Simulation summary

Hf on Al's site next to Zn on Al's site in alpha-Al2O3 (R-3c) (charge +1, spin 1/2, about C1 symmetry, nucleus: Al with 6 O at 1.83 to 1.99 Å, 1.95 Å from the atom with the most spin) was studied in r2SCAN on HSE06 geometries (remark: HSE06, which gave the structure, may spread the hole too far; the isotropic part lacks core polarization), where its isotropic hyperfine parameter a for ²⁷Al equals -9.81 MHz and its b(²⁷Al) = (A∥ − A_iso)/2 equals 0.53 MHz.